Calculated properties

ScRh₂B₃ [Cmcm]; DFT-r2SCAN; DOS(EF): 0.27 per eV per atom
Y₃Ru [Pnma]; DFT-r2SCAN; DOS(EF): 0.65 per eV per atom